RPBE on r2SCAN+rVV10 geometries gives a shorted capacitor of polar (Pca21) Hf0.5Zr0.5O2 (001) between Si-ended MoSi2(001) electrodes (8 cation planes thick, ordered alloy, tetragonal MoSi2 strained to fit the film, abrupt single-domain model, polarization counted from cubic fluorite, polarized from bottom to top, with one O vacancy in the outermost layer at the bottom interface, one per 53 Å², neutral cell) (remark: not checked against measurements) an uncorrected vacancy formation energy referenced to O₂ at 0 K of 3.39 eV. HSE06 on r2SCAN+rVV10 geometries gives a free-standing Hf₀.₅Zr₀.₅O₂ slab (parent phase: tetragonal P42/nmc, orientation: (112), cation layers: 4) (indexed on a 3.6 × 3.6 × 5.2 Å cell, Hf and Zr in alternate planes, bare) (remark: not checked against measurements; the film left that phase as it relaxed, and what it became depends on the search; the k-mesh can miss a band edge) an ionisation energy (mean of both faces) of 6.40 eV, an electron affinity E_vac − EC (avg. of both sides) of 1.54 eV and a calculated E_gap (counting any surface states) of 4.86 eV. r2SCAN+rVV10 predicts that a free-standing SnO₂(001) thin film (rutile, P42/mnm, 11 cation layers) (bare) (remark: not checked against measurements) has a surface formation energy (mean of both faces) of 2.35 J/m2, an energy relative to bulk rutile (P42/mnm) of 602.2 meV per cation and an absolute difference in E_vac between the top and bottom surfaces of 0.00 eV. harmonic transition-state theory on r2SCAN+rVV10//rev-vdW-DF2 predicts that the reaction RuCl* → Ru* + Cl* on Al-terminated RuAl(100) precovered with 5.6 CH3 per nm² (1.07 nm² cell) (remark: the same calculation in rev-vdW-DF2 missed its lab check on clean surfaces' barriers) has a log10(kf/s⁻¹) at 200 °C of 11.8, a log10(kf/s⁻¹) at 300 °C of 11.9, a log10(kf/s⁻¹) at 400 °C of 12.0 and a base-10 logarithm of the per-site reverse rate constant in s⁻¹ at 300 °C and unit coverages of 10.1. RPBE//rev-vdW-DF2 predicts that the step in which adsorbed Al(C₂H₅)₂ and adsorbed TiCl₄ react to give adsorbed Al(C₂H₅)₂Cl and adsorbed TiCl₃ on Al-terminated Al₃Ti(110) has an Ea relative to separately adsorbed reactants of 0.64 eV. binary-encounter-Bethe (BEB) theory on Hartree-Fock orbitals with an ωB97M-V threshold predicts that gaseous SnCl2(NMe3) (name: dichloro(trimethylamine)tin) (remark: not checked against measurements) has a maximum total electron ionization cross section σ_max of 20.2 Å² and a position of the maximum in the electron ionisation cross-section of 70 eV. HSE06 (relaxed in HSE06) gives O-site F in amorphous In-Ga mixed oxide ([In]:[Ga] = 2:1) (at an O site originally bonded to Ga at 1.90 Å, In at 2.03 Å, In at 2.18 Å, Fermi level at the conduction band minimum, against ½F2 and ½O2) (remark: a learned potential made the glass; not checked against measurements; one site in one model) a formation energy in charge state +1 of -1.36 eV. harmonic transition-state theory on RPBE//rev-vdW-DF2 predicts that the reaction Al(EtCp)(CH3)2* → Al(CH3)2* + (EtCp)* on Al/Ir-terminated IrAl(110) has a log10(kf/s⁻¹) at 200 °C of 8.8, a log10(kf/s⁻¹) at 300 °C of 9.7, a log10(kf/s⁻¹) at 400 °C of 10.3, a base-10 logarithm of the per-site reverse rate constant in s⁻¹ at 300 °C and unit coverages of 6.4 and a log10 of the reactive sticking coefficient at 300 °C of -3.4. transition-state theory on rev-vdW-DF2//r2SCAN+rVV10 predicts that the reaction O-H* + O-SiPh(OMe)2* → (O)2SiPh(OMe)* + MeOH (later ligand exchange; following O-H* + SiPh(OMe)3 → O-SiPh(OMe)2* + MeOH; the grafted Si is bonded to one O of the surface) on amorphous SiO₂ with 4.1 OH groups per square nanometer (1.45 nm² cell) (remark: r2SCAN+rVV10 missed its lab check on barriers; a lower path may exist; may be largely strain; one patch of a glass that a learned potential made) has a log10 of k in 1/s for the activated step at a temperature of 100 °C of -9.8, a log10 of k in 1/s for the activated step at a temperature of 200 °C of -5.1, a log10 of k in 1/s for the activated step at a temperature of 300 °C of -2.1 and a log10 of k in 1/s for the activated step at a temperature of 400 °C of 0.0. r2SCAN+rVV10 gives rock salt Al0.75Sc0.25N with Zn on 18.8% of the cation sites and compensating vacancies on 6.25% of the N sites (stress-free, one quasi-random Al27Sc12Zn9N45 cell) an ECN(N) of 5.5 and a mean bond length of nitrogen atoms of 2.076 Å. PBE0-D3(BJ)//ωB97X-D3(BJ) predicts that the gas-phase dissociative electron attachment e⁻ + IrMe(CO)4 → Ir(CO)4⁻ + CH3 (remark: not checked against measurements) has a 0 K thermochemical threshold energy of -0.70 eV. r2SCAN meta-GGA predicts that the recoil ejection of SiCl3 from the surface of initially bare Si(100), with buckled dimers (p(2×2)), then modified (added Cl: 8.5 per nm²) (kick along the outward normal to the group SiCl3 as a whole, which has 1 Si-Si bond to the surface and whose Si lies 1.35 Å below the highest atom, 1.18 nm² cell at 0 K) has a length of its Si-Si bond to the surface (before the kick) of 2.36 Å, a mean Si-Cl bond length within the group (before the kick) of 2.03 Å and a sum of Bader charges over the group's atoms prior to recoil of -0.18 e. r2SCAN+rVV10 predicts that the band of the skeletal bend at Mo bonded to Cl and four O (mixed with the skeletal bend at Hf bonded to seven O; one mode per cell) at the reacting site after the step MoO2Cl2 → MoO2Cl* + Cl* on bare (1̄11) surface of monoclinic HfO₂ (1.3 nm² cell) (remark: not checked against measurements; the product may have lower forms) has an IR intensity per cell with the field normal to the surface of 28 km/mol. r2SCAN-D4//ωB97X-D3(BJ) predicts that the gas-phase ion-pair formation e⁻ + GaMe2(acac) → GaMe2⁺ + acac⁻ + e⁻ (acac: acetylacetonato) (remark: not checked against measurements) has a 0 K thermochemical threshold energy of 7.91 eV. DD-r2SCAN predicts that Se_C in 4H-silicon carbide (in its lowest form at each charge) (remark: not checked against measurements) has an E(1+/0) - E_VBM of 2.90 eV, a rate of change with pressure of ET − EV for the (+1/0) level of 6 meV/GPa and a d(EC − ET)/dp, +1/0 level of -3 meV/GPa. RPBE on rescaled r2SCAN geometries gives a freestanding (100) thin film (t = 0.69 nm) of zirconium nitride (space group Fm3̄m) (3 atomic layers, 300 K, current along [001]) (remark: not checked against measurements) a conductance per unit width in the ballistic limit (Fermi energy shifted by -0.2 eV) of 7.15 G₀/nm, a conductance per unit width in the ballistic limit (Fermi energy shifted by -0.1 eV) of 7.74 G₀/nm, a conductance per unit width in the ballistic limit (Fermi energy shifted by +0.1 eV) of 8.01 G₀/nm and a conductance per unit width in the ballistic limit (Fermi energy shifted by +0.2 eV) of 8.33 G₀/nm.